Compound; Symmetry; System; Theory; Remark; Result
CdHg6SeS6; Imm2, No. 44; -; Stillinger-Weber (force field); -; incompressibility 65 GPa
Y2Cu4SnGe3; C222, No. 21; Pt_{Cu} defect (site 3 of 3), 1 in every 12 substituted; r²SCAN; -; ΔE_sub -1.18 eV
α-Ti3C2Si; -; Al_{Ti} defect (6-fold site), 1 in every 24 substituted; PBEsol; -; ΔE_sub 2.97 eV
Ti2Al; P63/mmc; (10-10) surface, 3.9 Å film; HSE12s; doubtful: it includes the strain energy of another functional's geometry; γ_surf 2.49 J/m2
Pd2Zn3Al2; C2/m, No. 12; (001) face, 12.6 Å slab; PET-OMat-S (machine-learned potential); -; γ_surf 1.39 J/m2
RbScTe2; R-3m, No. 166; -; r²SCAN; -; cell volume per atom 34.3 Å^3/atom
YRuRh2C; Cmmm, No. 65; Ag_{Rh} defect, 1 in every 12 substituted; PBEsol; -; density of states within about 0.4 eV of the Fermi energy 0.490 states/eV per atom
Y3Sc2In2N7; R3m, No. 160; neutral Y_{Sc} defect (site 2 of 2), 42-atom supercell, referenced to the pure elements; r²SCAN; -; defect formation enthalpy ΔHf 0.27 eV
Ru2NiGeSi2; P4/mmm, No. 123; -; PBEsol; -; "density of states within about 0.2 eV of the Fermi energy 0.353 states/eV per atom; G_VRH 83.53 GPa; E_VRH 223.8 GPa; elastic stiffness coefficient c11 370.7 GPa; elastic stiffness coefficient c12 150.7 GPa; elastic stiffness coefficient c13 163.5 GPa"
Cs2MgBr2Cl2; I4/mmm, No. 139; -; MS1; -; ΔEf -1.99 eV/atom
dimolybdenum carbide; P-31m, No. 162; Ag_{Mo} defect, 1 in every 18 substituted; HSE06; -; ΔE_sub 2.59 eV
Y2FeGa6; Fm-3m, No. 225; (111) face, 19.8 Å slab; HSE06; -; magnetization M 0.27 Bohr magnetons per atom
Sr2Pt4AlGe3; P-4m2, No. 115; neutral V_{Ge} defect (5-fold site), 30-atom supercell, referenced to the pure elements; PBEsol; -; defect formation enthalpy ΔHf 2.10 eV
LaZnSi; I41md; (110) surface, 7.5 Å film; PBEsol; -; computed band-gap energy 0.00 eV
B2 PdAl; Pm-3m, No. 221; Hf_{Pd} defect, 3.7% Hf substitution; r²SCAN; -; "a-axis lattice constant 3.064 angstrom; ⟨d⟩ from the doped site to its 8 NNs 2.780 angstrom; relative change in volume per atom 1.293 %"
InSbSe2; R-3m, No. 166; (10-10) face, 4.8 Å slab; LDA; -; workfunction 4.73 eV
CaRhPtGa2; P4/nmm, No. 129; -; PBEsol; doubtful; density of states within about 0.2 eV of the Fermi energy 0.354 states/eV per atom
Al3PAs2; P63mc, No. 186; (10-10) face, 10.3 Å slab; HSEsol; -; computed band-gap energy 2.16 eV
BaSr3Pd; I4mm; -; PBEsol; -; "density of states within about 0.2 eV of the Fermi energy 0.698 states/eV per atom; G_VRH 10.38 GPa; E_VRH 25.51 GPa; elastic stiffness coefficient c11 36.63 GPa; elastic stiffness coefficient c12 10.21 GPa; elastic stiffness coefficient c13 7.69 GPa"
dinickel germanide; P63/mmc, No. 194; Zn_{Ge} defect, 1 in every 12 substituted; TM; -; density of states within about 0.4 eV of the Fermi energy 0.574 states/eV per atom
CaAg2SnS4; I-42m, No. 121; (100) face, 15.3 Å slab; HSE06; -; γ_surf 0.63 J/m2
LaGa2Si2; P-3m1, No. 164; (10-11) face, 13.0 Å slab; LDA; -; workfunction 3.95 eV
Sr2InAs2; Cmc21, No. 36; (100) face, 6.5 Å slab; PBEsol; -; γ_surf 0.61 J/m2
PdNi7Ge2Si6; Pm, No. 6; neutral V_{Ni} defect (next to 2 Ni, 2 Pd and 6 Si), 32-atom supercell, referenced to the pure elements; r2SCAN+rVV10; -; defect formation enthalpy ΔHf 2.27 eV